Simulation summary

When InCoSb (space group F-43m) is calculated with RPA@r2SCAN, the E<sub>f</sub> is -0.03 eV per atom.

We ran vdW-DF3-opt1 on the calcium lanthanum gallium silicide CaLaGaSi (space group Amm2) and found that its E<sub>f</sub> is -0.65 eV per atom.

We ran rev-vdW-DF2 on the vanadium telluride VTe<sub>3</sub> (space group Cmcm) and found that its E<sub>f</sub> is -0.22 eV per atom.

We ran LDA on W<sub>4</sub>Ni<sub>3</sub> intermetallic (space group P6/mmm) and found that its E<sub>f</sub> is 0.03 eV per atom.

When SrAuGa<sub>6</sub> intermetallic (space group P4/mmm) is calculated with rSCAN, the E<sub>f</sub> is -0.39 eV per atom.

When Cd<sub>3</sub>Hg<sub>2</sub>Se<sub>3</sub>Te<sub>2</sub> (space group R3m) is calculated with mBEEF (remark: doubtful: it includes the strain energy of another functional's geometry), the E<sub>f</sub> is -0.45 eV per atom.

We ran r²SCAN on IrAgZnGa intermetallic (space group F-43m) and found that its E<sub>f</sub> is -0.15 eV per atom.

When the manganese cobalt silicide MnCoSi (space group P-62m) is calculated with OFR2 (remark: doubtful: it includes the strain energy of another functional's geometry), the E<sub>f</sub> is -0.44 eV per atom.

We ran SG4 on As<sub>2</sub>S<sub>7</sub> (space group P-1) (remark: doubtful: it includes the strain energy of another functional's geometry) and found that its E<sub>f</sub> is 0.12 eV per atom.

We ran MACE-MPA-0 (machine-learned potential) on MnPd<sub>4</sub>Ag intermetallic (space group P-1) and found that its E<sub>f</sub> is -0.15 eV per atom.

We ran r2SCAN-L on RuCrCoGa intermetallic (space group F-43m) and found that its E<sub>f</sub> is -0.16 eV per atom.

We ran GGA-PBEsol on Ga<sub>7</sub>As<sub>6</sub>Sb (space group R3m) and found that its E<sub>f</sub> is -0.27 eV per atom.